First-principles data

Nb2N in P-31m, Mg migration by the vacancy mechanism, on Nb's site, paired with a vacancy of Nb, rich limits set by the pure elements or spontaneous vacancies, ignoring other compounds by optB86b-vdW on r2SCAN geometries (remark: the same calculation in r2SCAN missed its lab check; diffusion in real samples may be far faster) -> Ea for diffusion, equilibrium cv, Nb-rich 6.23 eV, Ea for diffusion, equilibrium cv, N-rich 4.65 eV
W in Pm3̄n, vacancy-assisted potassium migration, occupying the W lattice site, associated with a missing W atom by PBEsol on r2SCAN geometries (remark: the same calculation in r2SCAN missed its lab check on differences between solutes) -> Q with thermal equilibrium vacancies 5.38 eV, activation energy for diffusion with a frozen-in vacancy concentration 1.63 eV
RhSi in Pnma, vacancy-assisted iron migration, Rh sublattice, paired with V_Rh, lattice parameters b < a < c, rich limits at the elemental references or the onset of spontaneous vacancy formation, other compounds not considered by optB86b-vdW on r2SCAN geometries (remark: the same calculation in r2SCAN missed its lab check; an upper bound; diffusion in real samples may be far faster) -> Ea for diffusion, equilibrium cv, Rh-rich 5.19 eV, Ea for diffusion, equilibrium cv, Si-rich 3.62 eV
TiTaN₂ in I4₁/amd, vacancy-assisted zinc migration, ordered compound, not a random alloy, X_N–V_N pair (X = migrating atom) by optB86b-vdW on r2SCAN geometries (remark: the same calculation in r2SCAN missed its lab check; diffusion in real samples may be far faster) -> activation energy of diffusion with equilibrium vacancies, referenced to N₂ 4.54 eV
MoC in P6̄m2, vacancy-assisted manganese migration, C-site species + V_C pair, chemical-potential range cut off by elemental precipitation or spontaneous vacancies, stability against other compounds not imposed by PBEsol on r2SCAN geometries (remark: the same calculation in r2SCAN missed its lab check; diffusion in real samples may be far faster) -> Ea for diffusion, equilibrium cv, Mo-rich 3.81 eV, Ea for diffusion, equilibrium cv, C-rich 4.26 eV
IrO₂ in P4₂/mnm, vacancy-assisted zirconium migration, Ir-site species + V_Ir pair, chemical-potential range cut off by elemental precipitation or spontaneous vacancies, stability against other compounds not imposed by PBEsol on r2SCAN geometries (remark: the same calculation in r2SCAN missed its lab check; a structure wasn't relaxed in its final electronic state; diffusion in real samples may be far faster) -> Ea for diffusion, equilibrium cv, Ir-rich 7.62 eV, Ea for diffusion, equilibrium cv, O-rich 4.97 eV
RhAl in Pm-3m, Cr migration by the vacancy mechanism, on Al's site, paired with a vacancy of Al, rich limits set by the pure elements or spontaneous vacancies, ignoring other compounds by r2SCAN (remark: this method missed its lab check; diffusion in real samples may be far faster) -> Ea for diffusion, equilibrium cv, Rh-rich 3.01 eV, Ea for diffusion, equilibrium cv, Al-rich 4.79 eV
V₂AlC in P6₃/mmc, vacancy-assisted sodium migration, occupying the Al lattice site, associated with a missing Al atom by PBEsol on r2SCAN geometries (remark: the same calculation in r2SCAN missed its lab check; diffusion in real samples may be far faster) -> activation energy of diffusion with equilibrium vacancies, referenced to bulk Al 3.81 eV
RuSi in Pm3̄m, vacancy-assisted sodium migration, Ru-site species + V_Ru pair, chemical-potential range cut off by elemental precipitation or spontaneous vacancies, stability against other compounds not imposed by PBEsol on r2SCAN geometries (remark: the same calculation in r2SCAN missed its lab check; an upper bound; sensitive to the numerical settings; diffusion in real samples may be far faster) -> Ea for diffusion, equilibrium cv, Ru-rich 5.00 eV, Ea for diffusion, equilibrium cv, Si-rich 4.08 eV
Ta2AlC in P63/mmc, Ti migration by the vacancy mechanism, starting from Ti on Al's site and a vacancy of Al, whose lowest pair has Ti moved to Ta's site by r2SCAN (remark: this method missed its lab check; diffusion in real samples may be far faster) -> activation energy of diffusion with equilibrium vacancies, referenced to bulk Al 4.16 eV
TiB₂ in P6/mmm, vacancy-assisted chromium migration, Ti-site species + V_Ti pair, chemical-potential range cut off by elemental precipitation or spontaneous vacancies, stability against other compounds not imposed by PBEsol on r2SCAN geometries (remark: the same calculation in r2SCAN missed its lab check; may not be converged with the cell's size; diffusion in real samples may be far faster) -> Ea for diffusion, equilibrium cv, Ti-rich 11.06 eV, Ea for diffusion, equilibrium cv, B-rich 7.67 eV
Au in Fm-3m, W migration by the vacancy mechanism, on Au's site, paired with a vacancy of Au by RPBE on r2SCAN geometries (remark: the same calculation in r2SCAN missed its lab check on differences between solutes) -> Q with thermal equilibrium vacancies 1.70 eV, activation energy for diffusion with a frozen-in vacancy concentration 1.41 eV
Pd₂Si in P6̄2m, vacancy-assisted bismuth migration, Pd-site species + V_Pd pair, chemical-potential range cut off by elemental precipitation or spontaneous vacancies, stability against other compounds not imposed by PBEsol on r2SCAN geometries (remark: the same calculation in r2SCAN missed its lab check; diffusion in real samples may be far faster) -> Ea for diffusion, equilibrium cv, Pd-rich 2.61 eV, Ea for diffusion, equilibrium cv, Si-rich 1.46 eV
ScAl in Pm3̄m, vacancy-assisted tungsten migration, Al-site species + V_Al pair, chemical-potential range cut off by elemental precipitation or spontaneous vacancies, stability against other compounds not imposed by RPBE on r2SCAN geometries (remark: the same calculation in r2SCAN missed its lab check; the whole cell distorts, so it may depend on the cell's size; an upper bound; diffusion in real samples may be far faster) -> Ea for diffusion, equilibrium cv, Sc-rich 3.13 eV, Ea for diffusion, equilibrium cv, Al-rich 4.00 eV
ZrB₂ in P6/mmm, vacancy-assisted silicon migration, Zr-site species + V_Zr pair, chemical-potential range cut off by elemental precipitation or spontaneous vacancies, stability against other compounds not imposed by r2SCAN (remark: this method missed its lab check; may not be converged with the cell's size; diffusion in real samples may be far faster) -> Ea for diffusion, equilibrium cv, Zr-rich 8.55 eV, Ea for diffusion, equilibrium cv, B-rich 5.35 eV
MoP in P6̄m2, vacancy-assisted chromium migration, Mo-site species + V_Mo pair, chemical-potential range cut off by elemental precipitation or spontaneous vacancies, stability against other compounds not imposed by r2SCAN (remark: this method missed its lab check; diffusion in real samples may be far faster) -> Ea for diffusion, equilibrium cv, Mo-rich 6.18 eV, Ea for diffusion, equilibrium cv, P-rich 4.77 eV
ZrC in Fm3̄m, vacancy-assisted lithium migration, Zr-site species + V_Zr pair, chemical-potential range cut off by elemental precipitation or spontaneous vacancies, stability against other compounds not imposed by RPBE on r2SCAN geometries (remark: the same calculation in r2SCAN missed its lab check; diffusion in real samples may be far faster) -> Ea for diffusion, equilibrium cv, Zr-rich 8.27 eV, Ea for diffusion, equilibrium cv, C-rich 7.40 eV
NbC in Fm3̄m, vacancy-assisted indium migration, C-site species + V_C pair, chemical-potential range cut off by elemental precipitation or spontaneous vacancies, stability against other compounds not imposed by optB86b-vdW on r2SCAN geometries (remark: the same calculation in r2SCAN missed its lab check; diffusion in real samples may be far faster) -> Ea for diffusion, equilibrium cv, Nb-rich 2.86 eV, Ea for diffusion, equilibrium cv, C-rich 2.99 eV
Zr in P6₃/mmc, vacancy-assisted iron migration, occupying the Zr lattice site, associated with a missing Zr atom by PBEsol on r2SCAN geometries (remark: the same calculation in r2SCAN missed its lab check on differences between solutes) -> Q with thermal equilibrium vacancies 2.84 eV, activation energy for diffusion with a frozen-in vacancy concentration 0.66 eV
Ni₂Si in Pnma, vacancy-assisted cobalt migration, Ni sublattice, paired with V_Ni, lattice parameters b < a < c, rich limits at the elemental references or the onset of spontaneous vacancy formation, other compounds not considered by RPBE on r2SCAN geometries (remark: the same calculation in r2SCAN missed its lab check; diffusion in real samples may be far faster) -> Ea for diffusion, equilibrium cv, Ni-rich 2.30 eV, Ea for diffusion, equilibrium cv, Si-rich 1.52 eV
VN in P6̄m2, vacancy-assisted potassium migration, at a V lattice site with a paired V vacancy, rich limits bounded by the pure elements or by spontaneously forming vacancies, no competing compounds included by PBEsol on r2SCAN geometries (remark: the same calculation in r2SCAN missed its lab check; a structure wasn't relaxed in its final electronic state; diffusion in real samples may be far faster) -> Ea for diffusion, equilibrium cv, V-rich 6.69 eV, Ea for diffusion, equilibrium cv, N-rich 3.93 eV
Ni₂Al₃ in P3̄m1, vacancy-assisted scandium migration, initial Sc substitution on the Ni sublattice with an Ni vacancy, most stable pair places Sc on an Al site, chemical-potential bounds set by the pure elements or zero vacancy formation energy, no other compounds considered by r2SCAN (remark: this method missed its lab check; may not be converged with the cell's size; an upper bound; diffusion in real samples may be far faster) -> Ea for diffusion, equilibrium cv, Ni-rich 2.97 eV, Ea for diffusion, equilibrium cv, Al-rich 1.38 eV
RuTi in Pm3̄m, vacancy-assisted zinc migration, Ru-site species + V_Ru pair, chemical-potential range cut off by elemental precipitation or spontaneous vacancies, stability against other compounds not imposed by PBEsol on r2SCAN geometries (remark: the same calculation in r2SCAN missed its lab check; an upper bound; diffusion in real samples may be far faster) -> Ea for diffusion, equilibrium cv, Ru-rich 6.75 eV, Ea for diffusion, equilibrium cv, Ti-rich 5.24 eV
Ni3Si in Pm-3m, K migration by the vacancy mechanism, on Ni's site, paired with a vacancy of Ni, rich limits set by the pure elements or spontaneous vacancies, ignoring other compounds by optB86b-vdW on r2SCAN geometries (remark: the same calculation in r2SCAN missed its lab check; diffusion in real samples may be far faster) -> Ea for diffusion, equilibrium cv, Ni-rich 2.00 eV, Ea for diffusion, equilibrium cv, Si-rich 1.40 eV